First-principles data

Formula & Symmetry & Theory & Result \\
\hline
AlFe6Si5 & No. 71 & DFT-r2SCAN & electrons per atom (filled shells, Fe 3d) 7.2; band centre from the Fermi level (filled shells, Fe 3d) -2.01 eV; electrons per atom (filled shells, Al 3p) 2.2; band centre from the Fermi level (filled shells, Al 3p) -5.31 eV; electrons per atom (filled shells, Si 3p) 2.8; band centre from the Fermi level (filled shells, Si 3p) -5.47 eV \\
Ge2ON2 & Imm2 & DFT-r2SCAN & electrons per atom (filled shells, N 2p) 4.4; band centre from the valence band top (filled shells, N 2p) -2.89 eV \\
Fe2CsAs2 & No. 139 & DFT-r2SCAN & electrons per atom (filled shells, Cs 5p) 6.0; band centre from the valence band top (filled shells, Cs 5p) -9.35 eV; electrons per atom (filled shells, Fe 3d) 6.6; band centre from the valence band top (filled shells, Fe 3d) -3.04 eV; electrons per atom (filled shells, As 4s) 1.7; band centre from the valence band top (filled shells, As 4s) -10.93 eV \\
Sc2Co5NiB2 & P4/mbm & DFT-r2SCAN & electrons per atom (filled shells, B 2p) 2.8; band centre from the Fermi level (filled shells, B 2p) -4.04 eV \\
RhNi3Y2P4 & No. 115 & DFT-r2SCAN & electrons per atom (filled shells, Y 4d) 2.3; electrons per atom (filled shells, Ni 3d) 8.8; band centre from the Fermi level (filled shells, Ni 3d) -2.83 eV; electrons per atom (filled shells, Rh 4d) 8.3; band centre from the Fermi level (filled shells, Rh 4d) -3.43 eV; electrons per atom (filled shells, P 3p) 3.7 \\
Au4GeBi5 & No. 12 & r2SCAN+rVV10 & electrons per atom (filled shells, Bi 6s) 1.9; band centre from the Fermi level (filled shells, Bi 6s) -11.00 eV; electrons per atom (filled shells, Bi 6p) 3.1; band centre from the Fermi level (filled shells, Bi 6p) -3.02 eV \\
Ga5Zn3Ba2 & No. 72 & DFT-r2SCAN & electrons per atom (filled shells, Ba 5p) 5.9; band centre from the Fermi level (filled shells, Ba 5p) -13.31 eV; electrons per atom (filled shells, Zn 3d) 10; band centre from the Fermi level (filled shells, Zn 3d) -7.34 eV; electrons per atom (filled shells, Ga 4s) 1.4; band centre from the Fermi level (filled shells, Ga 4s) -5.98 eV \\
TlCeS2 & R-3m & r2SCAN+rVV10 & electrons per atom (filled shells, S 3p) 4.6; band centre from the valence band top (filled shells, S 3p) -3.16 eV \\
AuY6Se3S2 & No. 12 & DFT-r2SCAN & electrons per atom (filled shells, Y 4d) 2.2; electrons per atom (filled shells, Au 5d) 9.4; band centre from the Fermi level (filled shells, Au 5d) -5.47 eV; electrons per atom (filled shells, Se 4p) 4.6; band centre from the Fermi level (filled shells, Se 4p) -4.88 eV; electrons per atom (filled shells, S 3p) 4.7 \\
AlFe5Hf2B2 & No. 127 & DFT-r2SCAN & electrons per atom (filled shells, Hf 5d) 3.1; band centre from the Fermi level (filled shells, Hf 5d) -2.94 eV; electrons per atom (filled shells, Fe 3d) 6.9; band centre from the Fermi level (filled shells, Fe 3d) -2.20 eV; electrons per atom (filled shells, Al 3p) 2.5; band centre from the Fermi level (filled shells, Al 3p) -3.41 eV \\
β-Ca3N2 & - & DFT-r2SCAN & electrons per atom (filled shells, N 2p) 4.9; band centre from the valence band top (filled shells, N 2p) -0.76 eV \\
Sc4Au3LaO12 & No. 204 & DFT-r2SCAN & electrons per atom (filled shells, La 5d) 1.1; band centre from the valence band top (filled shells, La 5d) -2.51 eV; electrons per atom (filled shells, La 4f) 0.2; band centre from the valence band top (filled shells, La 4f) -1.56 eV; electrons per atom (filled shells, Au 5d) 8.8; band centre from the valence band top (filled shells, Au 5d) -3.38 eV \\
V4MgO8 & No. 6 & r2SCAN+U & electrons per atom (filled shells, V 3d) 3.0; band centre from the valence band top (filled shells, V 3d) -3.46 eV; electrons per atom (filled shells, O 2p) 5.0; band centre from the valence band top (filled shells, O 2p) -4.65 eV \\
CrAgRbO4 & No. 159 & DFT-r2SCAN & electrons per atom (filled shells, Rb 4p) 6.0; band centre from the valence band top (filled shells, Rb 4p) -9.15 eV; electrons per atom (filled shells, Ag 4d) 9.8; band centre from the valence band top (filled shells, Ag 4d) -1.49 eV; electrons per atom (filled shells, Cr 3d) 3.9; band centre from the valence band top (filled shells, Cr 3d) -4.29 eV \\
Ga9AgMg2 & No. 123 & DFT-r2SCAN & electrons per atom (filled shells, Ag 4d) 9.7; band centre from the Fermi level (filled shells, Ag 4d) -5.37 eV; electrons per atom (filled shells, Ga 4s) 1.3; band centre from the Fermi level (filled shells, Ga 4s) -5.62 eV; electrons per atom (filled shells, Ga 4p) 2.1; band centre from the Fermi level (filled shells, Ga 4p) -4.05 eV \\
In21Pd10La4 & No. 12 & DFT-r2SCAN & electrons per atom (filled shells, In 5s) 1.1; band centre from the Fermi level (filled shells, In 5s) -5.70 eV; electrons per atom (filled shells, In 5p) 2.0; band centre from the Fermi level (filled shells, In 5p) -3.12 eV \\
CeLiSi2 & No. 62 & DFT-r2SCAN & electrons per atom (filled shells, Ce 5d) 2.3; band centre from the Fermi level (filled shells, Ce 5d) -2.50 eV; electrons per atom (filled shells, Ce 4f) 1.1; band centre from the Fermi level (filled shells, Ce 4f) -0.37 eV; electrons per atom (filled shells, Si 3p) 3.0; band centre from the Fermi level (filled shells, Si 3p) -2.97 eV \\
C2H2N4O2 & No. 14 & r2SCAN+rVV10 & electrons per atom (filled shells, C 2p) 2.2; band centre from the valence band top (filled shells, C 2p) -4.50 eV; electrons per atom (filled shells, H 1s) 0.6; band centre from the valence band top (filled shells, H 1s) -6.70 eV; electrons per atom (filled shells, O 2p) 4.4; band centre from the valence band top (filled shells, O 2p) -2.78 eV \\
InCuAt4 & No. 82 & r2SCAN+rVV10 & electrons per atom (filled shells, Cu 3d) 9.9; band centre from the valence band top (filled shells, Cu 3d) -1.18 eV; electrons per atom (filled shells, In 5s) 1.2; band centre from the valence band top (filled shells, In 5s) -5.92 eV; electrons per atom (filled shells, In 5p) 1.6; band centre from the valence band top (filled shells, In 5p) -4.92 eV \\
RhAlF6 & No. 148 & DFT-r2SCAN & electrons per atom (filled shells, Al 3p) 0.5; band centre from the valence band top (filled shells, Al 3p) -5.87 eV; electrons per atom (filled shells, Rh 4d) 7.0; band centre from the valence band top (filled shells, Rh 4d) -1.72 eV; electrons per atom (filled shells, F 2p) 5.6; band centre from the valence band top (filled shells, F 2p) -4.42 eV \\
Bi5Al2O12 & C2/m & DFT-r2SCAN & electrons per atom (filled shells, O 2p) 5.0; band centre from the Fermi level (filled shells, O 2p) -2.93 eV \\
Sn2Nb3Ti3 & No. 25 & DFT-r2SCAN & electrons per atom (filled shells, Sn 5p) 3.1; band centre from the Fermi level (filled shells, Sn 5p) -3.14 eV \\
Mn5SnP6O24 & No. 1 & r2SCAN+U & electrons per atom (filled shells, Mn 3d) 4.9; band centre from the valence band top (filled shells, Mn 3d) -3.60 eV; electrons per atom (filled shells, Sn 5s) 0.6; band centre from the valence band top (filled shells, Sn 5s) -9.56 eV; electrons per atom (filled shells, Sn 5p) 0.9; band centre from the valence band top (filled shells, Sn 5p) -7.01 eV \\
Bi2Cu2ZrO4S2 & I4/mmm & DFT-r2SCAN & electrons per atom (filled shells, Bi 6s) 1.8; band centre from the valence band top (filled shells, Bi 6s) -10.11 eV; electrons per atom (filled shells, Bi 6p) 1.4; band centre from the valence band top (filled shells, Bi 6p) -5.44 eV; electrons per atom (filled shells, Cu 3d) 9.8; band centre from the valence band top (filled shells, Cu 3d) -2.15 eV \\